Formula	Symmetry	Functional	Net moment [μB/atom]
Tc2ZnSi3	C2/c	r2SCAN	0.00